DFT results

At the r2SCAN meta-GGA level, FeCoRh$_4$ in P4/mmm shows a free-carrier plasma frequency of 3.68 eV, a v$_F$,rms of 2.44 ×10⁵ m/s, an interconnect figure of merit ρλ of 10.1 ×10⁻¹⁶ Ω m², a ħω_p,min of 2.07 eV, a maximum plasma frequency of 4.26 eV and a figure of merit ρλ along the optimal transport axis of 7.73 ×10⁻¹⁶ Ω m². According to r2SCAN meta-GGA, CaRuAl$_4$Si$_2$ in P4/mmm has a free-carrier plasma frequency of 3.87 eV, a v$_F$,rms of 6.27 ×10⁵ m/s, an interconnect figure of merit ρλ of 21.7 ×10⁻¹⁶ Ω m², a ħω_p,min of 3.84 eV, a maximum plasma frequency of 3.88 eV and a figure of merit ρλ along the optimal transport axis of 21.6 ×10⁻¹⁶ Ω m². According to r2SCAN meta-GGA, Mn$_2$Co$_{21}$B$_6$ in Fm-3m has a free-carrier plasma frequency of 2.37 eV, a v$_F$,rms of 1.55 ×10⁵ m/s, an interconnect figure of merit ρλ of 17.1 ×10⁻¹⁶ Ω m² and a transport spin polarization P$_t$ of 44 %. At the r2SCAN meta-GGA level, Ca$_2$PdPtGe$_4$ in Amm2 shows a free-carrier plasma frequency of 4.51 eV, a v$_F$,rms of 7.35 ×10⁵ m/s, an interconnect figure of merit ρλ of 18.5 ×10⁻¹⁶ Ω m², a ħω_p,min of 4.19 eV, a maximum plasma frequency of 4.75 eV and a figure of merit ρλ along the optimal transport axis of 18.0 ×10⁻¹⁶ Ω m².